Simulation summary

1. WSSe, freestanding sheet: HSE06@PBE (remark: doubtful) ionization energy 5.97 eV
2. WS2, freestanding sheet, +0.5% biaxial strain in its plane: WC ionization energy 5.69 eV
3. WCrO6, sheet: r2SCAN (remark: doubtful) ionization energy 9.36 eV
4. ordered PbSe0.5Te0.5, freestanding sheet: HSE06 (remark: doubtful) ionization energy 4.62 eV
5. Sb2SeS2, sheet, -1.5% biaxial strain in its plane: PBEsol+D3(BJ) ionization energy 5.23 eV
6. SnS2, sheet, +2% biaxial strain in its plane: PBEsol ionization energy 6.90 eV
7. ordered GeSe0.5Te0.5, freestanding sheet, +0.75% biaxial strain in its plane: HLE17 (remark: doubtful) ionization energy 5.51 eV
8. InSiTe3, freestanding sheet, -1.5% biaxial strain in its plane: r2SCAN ionization energy 5.40 eV
9. PbI2, freestanding sheet, -0.5% biaxial strain in its plane: rSCAN ionization energy 6.70 eV
10. ordered As2S1.5Te1.5, freestanding sheet, +3% biaxial strain in its plane: WC (remark: doubtful) ionization energy 6.08 eV
11. WMoS3Se, sheet, +2% uniaxial strain in its plane, at right angles to a shortest lattice vector, other dimensions held: r2SCAN (remark: doubtful) ionization energy 5.99 eV
12. ZrS2, freestanding sheet, on the lattice of SnS2: r2SCAN ionization energy 6.77 eV